DFT results

* dimorphite (tetraarsenic trisulfide) [Pnma], at 2 GPa: HSE06+D3 calculated smallest direct gap 2.495 eV
* V4Mo3Ru2 [P-3m1]: DFT-PBEsol volume per atom 14 Å^3/atom
* MgPtF6 [P-31c]: SevenNet-0 (machine-learned potential) elastic stiffness c44 36.29 GPa, Poisson's ratio νH in the Hill approximation 0.241, longitudinal wave velocity of the polycrystalline aggregate 3.626 km s⁻¹, transverse sound velocity vt of the polycrystalline aggregate 2.118 km s⁻¹, Debye temperature from elastic constants 298.8 K
* PbTl2MoWO8 [R3m]: DFT (r2SCAN) formation energy -1.9 eV/atom